First-principles data

Compound; Space group; System; Method; Result
orthorhombic Y2Au3Ga4Al; C222, #21; Hf substituting for Y (Hf_Y), substituted fraction x = 1/6; r2SCAN+SOC; density of states N(E) averaged over approximately E_F ± 0.4 eV 0.321 states/eV per atom
orthorhombic Na2PtTe2; Cmc21, #36; -; GGA-PBEsol; compression modulus 26 GPa